According to r2SCAN, a (010) slab of Mg₂CdTe₃ (magnesium cadmium telluride) [Cc] has a surface energy of 0.33 J/m².
According to an optimally tuned hybrid (PBE-based, with a spin-orbit correction), GaMg₂PN₄ [Pmn2₁] has a theoretical excess of the least direct gap over the band gap, by the optimally tuned hybrid of 0.00 eV.
At the RPBE level, a (001) slab of AuInTe₂ (gold indium telluride) [I4̄2m] (remark: relaxed again to a c axis 10% longer than its try's) shows an adsorption energy of H by RPBE of 1.32 eV.
According to r2SCAN, Ba2CrSbO6 [P63/mmc] has a shear modulus of 91 GPa and a Young's modulus of 225 GPa.
At the a learned potential, on slabs that it relaxed and DFT didn't level, VMo₂O₆ (vanadium molybdenum oxide) [P4₂/mnm] shows a mean surface energy of the equilibrium shape, from slabs that a learned potential relaxed and DFT didn't of 1.33 J/m², a share of the equilibrium shape on its main form of face, from slabs that a learned potential relaxed and DFT didn't of 42 %, a flatness of the equilibrium shape, from slabs that a learned potential relaxed and DFT didn't of 1, an elongation of the equilibrium shape, from slabs that a learned potential relaxed and DFT didn't of 1.29 and a sphericity of the equilibrium shape, from slabs that a learned potential relaxed and DFT didn't of 0.92.
At the HSE06 level, Mg2CdTeSe2 [Cc] shows a theoretical least direct gap of 2.65 eV and a theoretical band gap with spin-orbit coupling of 2.47 eV.
At the r2SCAN level, the (010) LaSbS₃ surface [Pna2₁] shows an ionization potential of 5.91 eV.
At the HSE06 level, Sr₃Ge₂O₇ [I4/mmm] shows a volume of 12.1 Å³ per atom.
At the r2SCAN level, La₄Ge₃ (lanthanum germanide) [I4̄3d] shows an elongation of the equilibrium shape of 1, a flatness of the equilibrium shape of 1, a mean surface energy of the equilibrium shape of 0.99 J/m², a formation energy of a 5 nm particle of -0.750 eV per atom, a sphericity of the equilibrium shape of 0.98 and a share of the equilibrium shape on {100} of 6 %.
According to r2SCAN, intermetallic Hf₆OsBi₂ [P6̄2m] has a bulk modulus of 124 GPa.
At the r2SCAN level, PbCu2SiS4 [P3221] shows an energy of the cheapest swap of two unlike atoms of 1.30 eV.
According to r2SCAN, LiPd₆Ge (lithium palladium germanide) [Fm3̄m] has an energy of formation of -0.32 eV per atom.
According to HSE06 with spin-orbit coupling, Bi4As2S3 [P-3m1] has a theoretical band gap of 0.08 eV.
According to r2SCAN+rVV10, Hf₂NbTe₂ (hafnium niobium telluride) [I4/mmm] has an elongation of the equilibrium shape of 1, a flatness of the equilibrium shape of 4.79, a share of the equilibrium shape on its main form of face of 68 %, a mean surface energy of the equilibrium shape of 0.534 J/m², a formation energy of a 5 nm particle of -0.540 eV per atom and a sphericity of the equilibrium shape of 0.64.
According to r2SCAN+rVV10, intermetallic Li₁₅Ba₂Al₂ [R3̄m] has a largest atomic moment of 0.17 μB, a magnetisation of 0.00 T, a size of the spin polarisation at Fermi level of 0.00 % and a lead of parallel spins over the best other order of -13 meV per magnetic atom.
According to r2SCAN+rVV10, Sm₃BiO₆ (samarium bismuth oxide) [R3̄] (remark: 4f levels left out) has a theoretical band gap of 3.09 eV.
At the r2SCAN level, the (100) Hf₆CN₂ surface [C2/m] shows a surface energy of 2.55 J/m².
At the r2SCAN level, CeB2C [R-3m] shows a bulk modulus of 156 GPa.
According to r2SCAN, ZnSc₈In₄O₁₈ (zinc scandium indium oxide) [P3] (no spin) has a volume of 12.2 Å³ per atom.
At the r2SCAN+rVV10 level, Ag₄SnTe₅ (silver tin telluride) [I4/m] shows a volume of 25.4 Å³ per atom.
According to r2SCAN+rVV10, intermetallic Ba₂Pt [R3̄m] has a barrier to sliding of 0.81 meV/Å² and a barrier to sliding, at the harder gap if there are two of 0.81 meV/Å².
According to HSE06, BeAg₂SiO₄ [Pca2₁] has a net moment of 0.00 μB per atom.
At the r2SCAN level, the (101̄4) rhombohedral molybdenum diboride surface shows a work function of 4.76 eV.
According to r2SCAN, a (100) slab of MgHf₃N₄ (magnesium hafnium nitride) [Pm3̄m] has an adsorption energy of whole H2O in r2SCAN of -0.78 eV.